DFT results

GaN(0001) with 75 % Cl coverage relative to top-layer Ga, etch step *GaCl2 + *N + HF(g) + HF(g) → *GaCl2-F + *N-H + HF(g), where F is shared with Ga and Ga (HF splitting its H-F bond over GaCl2 and N, with a second HF as the proton's relay), periodic surface cell, 1.05 nm² in area; RPBE//r2SCAN+rVV10 (remark: not checked against measurements; the polar slab has an unscreened field); pre-reaction coadsorption energy of both molecules, negative when bound 0.29 eV
anatase TiO2 co-doped with 1 W on Ti and 2 N on O sites per 16 formula units, configuration: lowest-energy found, stress: none, space group: Pm; GGA-PBEsol (remark: not checked against measurements); theoretical energy gap 1.8 eV
dipalladium silicide in P-62m, W dissolved, Δμi ≤ 0 and vacancy E_f ≥ 0 as the only bounds on the rich limits, no limits from other compounds; RPBE on r2SCAN geometries (remark: not checked against measurements; a lower, disordered structure isn't counted; this route is in doubt); equilibrium Ea for interstitial diffusion from the ground-state site, Pd-rich 2.98 eV; equilibrium Ea for interstitial diffusion from the ground-state site, Si-rich 3.09 eV
c-elemental silicon, Cl interstitial, charge 0, spin 1/2, about C2 symmetry, nucleus: Si with 1 Cl at 2.17 Å and 3 Si at 2.31 to 2.37 Å, with the most spin, mean of 2 alike; HSE (remark: the cell is far too small for this state; sensitive to the k-mesh; the isotropic part lacks core polarization); ²⁹Si principal hyperfine coupling constant (smallest in magnitude) -63.0 MHz; ²⁹Si A-tensor principal component of second-largest magnitude -63.2 MHz; largest-magnitude principal component of A(²⁹Si) -83.5 MHz